Task: estimate the RPBE result for the (10-1) surface of Li2RuO3 in C2/m.
Answer: RPBE E_ads(H2, molecular) -0.09 eV

Q: What does RPBE give for CoCu3Al6(11-20) surface in P3m1?
A: The RPBE E_ads(H2, molecular) is -0.32 eV.

Task: estimate the RPBE result for Ti3CSb(010) surface in Cmcm.
Answer: RPBE E_ads(H2, molecular) -0.15 eV

Q: What does RPBE give for MoMn2B4(112) surface in Immm?
A: The RPBE E_ads(H2, molecular) is -0.18 eV.

Q: What does RPBE give for the (20-21) surface of Nb2AuAl3 in P63/mmc?
A: The RPBE E_ads(H2, molecular) is -0.36 eV.

Task: estimate the RPBE result for the (111) surface of CeIn3 in Pm-3m.
Answer: RPBE E_ads(H2, molecular) -0.09 eV

Q: What does RPBE give for the (001) surface of YRu2Si2 in I4/mmm?
A: The RPBE E_ads(H2, molecular) is -0.08 eV.